{"formula": "gaseous W(CO)2(PH3)", "case": "name: dicarbonyl(phosphine)tungsten", "xc": "ωB97X-D3(BJ)", "ZPE [eV]": 1.233}
{"formula": "the aqueous cleavage of the Si-O bond of Si(CH3)(OH)2-OSi(OH)3 (a cluster model of a low-k organosilicate) by HF with H3O⁺", "case": "3 further explicit waters, etchant at 1 mol/L, its parts already together, an alternative to the lowest path found, associative path", "xc": "ωB97M-V/SMD//B3LYP-D4", "remark": "this method missed its lab check", "Gibbs energy of activation at 25 °C taken as the largest increase from the reactants or any preceding minimum [kJ mol⁻¹]": 64.6}
{"formula": "diamond cubic Si", "case": "V_Si, charge +1, spin 1/2, about D2d symmetry, nucleus: Si with 4 Si at 2.35 to 2.41 Å, 3.95 Å from the atom with the most spin, mean of 4 alike", "xc": "PBEsol on HSE06 geometries", "remark": "the ground state is unsure; may not be the lowest state of this charge; not fully relaxed; not the lowest state that a search found; the isotropic part lacks core polarization", "Fermi-contact hyperfine coupling a for silicon-29 [MHz]": -4.60, "anisotropic part b of the silicon-29 hyperfine interaction (where A∥ = a + 2b) [MHz]": -0.99}
{"formula": "zinc-blende BN", "case": "B_i, in its lowest form at each charge", "xc": "DD-r²SCAN", "remark": "not checked against measurements", "elastic dipole P at charge +3, Fermi level at the valence band maximum, with Pij = P δij (positive for expansion of the host) [eV]": 20.2}
{"formula": "BaNi2P4", "sg": "Immm", "case": "r2SCAN structure, axes a < b < c", "xc": "LAK + Boltzmann transport with a constant mean free path", "remark": "not checked against measurements", "three-axis average of the transverse orbital MR at a field-mean free path product of 100 T nm [%]": 1.2, "three-axis average of the transverse orbital MR at a field-mean free path product of 1000 T nm [%]": 45, "longitudinal orbital magnetoresistance Δρ/ρ at Bℓ = 100 T nm, averaged over three axes [%]": 0.26, "longitudinal orbital magnetoresistance Δρ/ρ at Bℓ = 1000 T nm, averaged over three axes [%]": 7.1}
{"formula": "gaseous GeMeCl3⁻", "case": "doublet, anion of: trichloro(methyl)germane", "xc": "ωB97X-D3(BJ)", "Ge–C separation [Å]": 1.966, "shortest distance from the central germanium atom to a ligand chlorine atom [Å]": 2.236, "largest Ge–Cl separation between centre and ligand [Å]": 2.389, "smallest C–Ge–Cl valence angle [°]": 96, "θ_max(C–Ge–Cl) [°]": 101, "smallest Cl–Ge–Cl bond angle [°]": 102}
{"formula": "beta-Si3N4", "case": "Nb_Si, charge +1, no free-carrier scattering, 1e20 defects/cm³, averaged over directions", "xc": "r²SCAN + T-matrix and Boltzmann transport", "remark": "this method missed its lab check on dopants that give free carriers; may not be converged in the phonon mesh; this method makes the pure crystal's conductivity far too high", "phonon thermal conductivity at 300 K with the defect's mass mismatch but unchanged force constants [W/mK]": 102}
{"formula": "orthorhombic Ni2Si", "sg": "Pnma", "case": "(101) surface, outer planes as cut: Si/Ni/Ni/Si at depths of 0.0/0.3/1.1/1.4 Å, axes: 5.0 × 3.7 × 7.0 Å", "measured": "Ni2Si (Pnma): work function = 4.9 eV", "xc": "RPBE//rev-vdW-DF2", "remark": "not checked against measurements", "workfunction [eV]": 4.34}
{"formula": "α-Al2O3", "sg": "R-3c", "case": "Sb on Al's site, charge -3, spin 1/2, about C1 symmetry, nucleus: Sb with 3 O at 2.12 to 2.34 Å, part of the defect and with the most spin", "xc": "DD-PBE0 on HSE06 geometries", "remark": "this charge is never the stable one; the isotropic part lacks core polarization", "isotropic part of the ¹²¹Sb hyperfine tensor [MHz]": -437, "anisotropic ¹²¹Sb hyperfine constant b (A∥ = a + 2b) [MHz]": 464}
{"formula": "clean Cu(100)", "case": "ordered monolayer of the phosphonic acid C10H6F17O3P (R-PO(OH)2 → RPO3* + H2, R = 1H,1H,2H,2H-perfluorodecyl), 2.63 molecules per nm², 1 per cell", "xc": "rev-vdW-DF2", "remark": "this kind of calculation missed its lab check", "adlayer thickness from the outermost atom of the uncoated surface to that of the adsorbates, disregarding hydrogen [Å]": 12.2}
{"formula": "amorphous In-Ga-Zn oxide (In:Ga:Zn = 10:1:1)", "case": "O atom (neighbours Ga at 1.88 Å (which has 4 O), In at 2.09 Å (5 O), In at 2.18 Å (5 O), In at 2.58 Å (6 O); 2.48 Å from the defect) at an O vacancy (charge +2; the missing O was bonded to 3 In; nearest metals In at 2.3 Å, In at 2.3 Å, In at 2.5 Å, In at 3.1 Å and In at 3.2 Å), 1 eV broadening, energy scale calibrated to ZnO's measured peak", "xc": "r²SCAN with a full core hole", "remark": "not checked against measurements; a learned potential made the glass", "σ_peak (O K-edge absorption, 1st of 3 peaks) [Mb]": 0.90, "absolute height of the 2nd of 3 peaks in the oxygen K-edge absorption spectrum [Mb]": 0.89, "O K-edge absorption cross section at the 3rd of 3 peaks [Mb]": 0.37}
{"formula": "polar orthorhombic (Pca21) HfO2", "case": "(111) film at +2% biaxial strain, uniform polarization reversal with the polar and spacer layers swapping roles", "xc": "DFT-PBEsol", "remark": "not checked against measurements", "transition-state energy for polarization switching, relative to the initial polar state [meV per formula unit]": 63.5, "half of the polarisation reversal 2P_s along the c-axis [μC cm⁻²]": 49.2}
{"formula": "layered hexagonal AlN alloyed with Cr (4.17% of the cation sublattice), flat layers imposed", "case": "stress-free, one quasi-random Al46Cr2N48 cell", "xc": "DFT (LDA)", "remark": "not checked against measurements", "cell length a [Å]": 3.284, "lattice constant c [Å]": 4.094}
{"formula": "molecular O2 at an interstitial site in a-InGaZnO4 with a reduced density of 5.53 g/cm³", "case": "at a site beside a void where it rests at charge 0 as a triplet O2 molecule, with O bonded to no metal, and O bonded to no metal", "xc": "DD-PBE0", "remark": "a learned potential made the glass; not checked against measurements, and a related check on crystals missed; one site in one model; includes a lasting rearrangement of the glass", "charge-state transition level (2−/0) under the CBM [eV]": 0.46, "charge-state transition level (−/0) under the CBM [eV]": 0.45, "charge-state transition level (2−/−) under the CBM [eV]": 0.46}
{"formula": "α-AlF3(01-12) plus one AlF3 unit", "case": "reaction Al* + F* + Al(CH3)3(g) → Al(CH3)* + AlF(CH3)2(g) at the added Al atom (originally bonded to 5 F), 1.92 nm² cell", "xc": "rev-vdW-DF2//r²SCAN+rVV10", "remark": "not checked against measurements", "reaction energy of the ligand's uptake [eV]": -0.37}
{"formula": "gas-phase reaction BiH2Cl → BiH + HCl", "xc": "transition-state theory on ωB97M(2)//ωB97M-V", "remark": "not checked against measurements; the products need a change of spin", "log10 of the high-pressure-limit rate constant in s⁻¹ at 200 °C": -2.6, "log10 of the high-pressure-limit rate constant in s⁻¹ at 300 °C": 0.3, "log10 of the high-pressure-limit rate constant in s⁻¹ at 400 °C": 2.3}
{"formula": "clean Co(0001)", "case": "pentakis(dimethylamido)tantalum adsorbed, 0.84 nm² cell", "xc": "optB88-vdW//r²SCAN+rVV10", "remark": "not checked against measurements; crowded by its periodic images", "energy change on adsorption of the intact molecule (negative if bound) [eV]": -1.48}
{"formula": "polar Pca2_1 HfO2(001) slab between the (111) faces of two gold electrodes shorted together", "case": "8 cation planes thick, fcc Au strained to fit the film, abrupt single-domain model, polarization counted from cubic fluorite", "xc": "LDA on r²SCAN+rVV10 geometries", "remark": "not checked against measurements; an electrode reconstructed", "electric field in the film perpendicular to the interfaces (positive in the polarisation direction) [MV/cm]": -0.1}
{"formula": "rock salt GaN with Lu on 16.7% of the cation sites", "case": "stress-free, one quasi-random Ga40Lu8N48 cell", "xc": "r²SCAN+rVV10", "remark": "the same calculation in HSE06 missed its lab check", "theoretical band-gap energy (counting any defect levels) [eV]": 1.41}
{"formula": "O-precovered Mo(110) (θ_O = 0.5 ML, 2×1, threefold hollows) after F adsorption to a coverage of 3.6 nm⁻²", "case": "reaction F(g) → F(surface), 1.12 nm² cell", "xc": "RPBE//r²SCAN+rVV10", "remark": "r2SCAN+rVV10 missed its lab check", "ΔEr averaged over coverage from 0 to this value [eV]": -4.33}
{"formula": "cubic Rh", "sg": "Fm-3m", "case": "freestanding 0.67-nm-thick (110)-oriented thin film, 5 atomic layers, with 9.8 Cl atoms/nm² adsorbed in an ordered layer on the top face", "xc": "PBEsol on rescaled r²SCAN geometries", "remark": "this method missed its lab check on elements' work functions", "WF (avg. of top and bottom faces) [eV]": 5.04}
{"formula": "bare RuAl(110) surface", "case": "surface Ru atom (bonded to 6 Al and 4 Ru, and to F and Ta of the adsorbate; 0.1 Å above the adsorbate-free surface's top heavy atom; one of 2 alike) beside intact adsorbed TaF5, coverage 1.00 per nm²", "xc": "r²SCAN+rVV10", "Ru-Al bond length (min) [Å]": 2.55, "longest Ru–Al bond [Å]": 2.66, "minimum Ru–Ru bond length [Å]": 2.89, "upper end of the Ru–Ru bond-length range [Å]": 3.11, "d(Ru–F_ads) [Å]": 2.26, "d(Ru–Ta_ads) [Å]": 2.71}
{"formula": "VN", "sg": "P-6m2", "case": "H migration by the interstitial mechanism, no tunneling, in the fastest direction, along [001], under 1 bar of H2, as if the solution stayed dilute and no compound formed", "xc": "r²SCAN + harmonic transition-state theory", "remark": "not checked against measurements", "log10 permeability in atoms/(m·s) at 100 °C": -5.6, "log10 permeability in atoms/(m·s) at 400 °C": 5.7, "log10 permeability in atoms/(m·s) at 800 °C": 11.0}
{"formula": "bare NiAl(110) surface", "case": "F atom (bonded to 2 Al of the surface) of reacted WF6 (split into F5W (on Al and Ni) and F (on Al)), coverage 1.08 per nm²", "xc": "RPBE ΔSCF on r²SCAN+rVV10 geometries", "remark": "its lab check passed, but had no case like this; other products may be lower", "F 1s XPS peak position on a Fermi-referenced binding-energy scale calibrated with one measured line [eV]": 684.85}